{"formula": "H2 adsorbed on Ru(10-15) precovered with 2,4-dimethylpentadienyl at 1.8 per nm²", "case": "1.69 nm² cell, dmpd: 2,4-dimethylpentadienyl", "xc": "r2SCAN+rVV10//rev-vdW-DF2", "remark": "the same calculation in rev-vdW-DF2 missed its lab check on clean surfaces; an adsorbed state may be short-lived; it may split as it lands; the clean surface's cell may differ in width", "adsorption energy relative to that on the clean surface (positive = destabilized) [eV]": 0.05}
{"formula": "(CH3)2NNH2 on Ir(111) + 2.5 Me-amd/nm² precoverage", "case": "1.61 nm² cell, Me-amd: N,N'-dimethylacetamidinate", "xc": "optB88-vdW//rev-vdW-DF2", "remark": "the same calculation in rev-vdW-DF2 missed its lab check on clean surfaces; the clean surface's cell may differ in width", "adsorption energy relative to that on the clean surface (positive = destabilized) [eV]": 0.69}
{"formula": "adsorbed MoF5 on Si-terminated Mo3Si(110) carrying 7.4 pre-adsorbed Cl per nm²", "case": "surface cell area 1.35 nm²", "xc": "RPBE//rev-vdW-DF2", "remark": "the same calculation in rev-vdW-DF2 missed its lab check on clean surfaces; the layer rearranges into a higher form than its reference, and a lower one may exist; it may split as it lands; an adsorbed state may be short-lived", "adsorption energy relative to that on the clean surface (positive = destabilized) [eV]": 2.61}